Formula  System  Functional  Remark  Thermochemical threshold energy at 0 K [eV]
gas-phase ion-pair formation e⁻ + GaMe(nPr) → Ga(nPr)⁺ + CH3⁻ + e⁻  -  r2SCAN-D4//ωB97X-D3(BJ)  not checked against measurements  8.76
dissociative attachment process e + SbS2 → S + SbS⁻ in the gas phase  -  ωB97M-V//ωB97X-D3(BJ)  not checked against measurements  0.58
gas-phase dissociative ionization e⁻ + MoCl2(PMe3)2 → MoCl2(PMe3)⁺ + PMe3 + 2 e⁻  -  r2SCAN-D4//ωB97X-D3(BJ)  not checked against measurements; a ground state's spin is unsure  8.12
gas-phase ion-pair formation e⁻ + CoCp(NH3) → Co(NH3)⁺ + Cp⁻ + e⁻  -  r2SCAN-D4//ωB97X-D3(BJ)  not checked against measurements  8.02
dissociation of an isolated SiH2FI molecule into SiHFI and H⁻ upon capture of a free electron  -  ωB97M-V//ωB97X-D3(BJ)  not checked against measurements  3.13
gas-phase dissociative ionization e⁻ + MoCl4(OtBu) → MoCl3(OtBu)⁺ + Cl + 2 e⁻  -  ωB97M-V//ωB97X-D3(BJ)  not checked against measurements  10.19
gas-phase dissociative electron attachment e⁻ + HfMe(NMe2)2 → Hf(NMe2)2 + CH3⁻  -  r2SCAN-D4//ωB97X-D3(BJ)  not checked against measurements  3.31
polar dissociation of an isolated ZrCl2(OH) molecule to ZrCl(OH)⁺ and Cl⁻ by electron impact  -  PBE0-D3(BJ)//ωB97X-D3(BJ)  not checked against measurements  8.47
dissociative electron capture by ZrCl2(OH)2 in the gas phase giving ZrCl2(OH) + OH⁻  -  B2GP-PLYP-D3(BJ)//ωB97X-D3(BJ)  not checked against measurements  3.68
gas-phase ion-pair formation e⁻ + SiH(NEt2)2 → Si(NEt2)2⁺ + H⁻ + e⁻  -  B2GP-PLYP-D3(BJ)//ωB97X-D3(BJ)  not checked against measurements  8.40
gas-phase dissociative electron attachment e⁻ + BH(OtBu) → B(OtBu) + H⁻  -  B2GP-PLYP-D3(BJ)//ωB97X-D3(BJ)  not checked against measurements  1.82
the gas-phase dissociative electron attachment e⁻ + Co(CO)2(NO)(CNMe) → Co(CO)2(CNMe)⁻ + NO  CNMe: methyl isocyanide  B2GP-PLYP-D3(BJ)//ωB97X-D3(BJ)  not checked against measurements; the double hybrid and the other functionals disagree  -2.22